Calculated properties

P segregated at the Σ5 (310)[001] symmetric tilt grain boundary in bcc W, ground-state solute position, one solute per 0.79 nm² of boundary by r2SCAN → shortest P-W distance from the solute 2.36 angstrom, Bader charge of solute P -1.38 e, phosphorus solute atomic volume from Voronoi analysis 12.1 Å³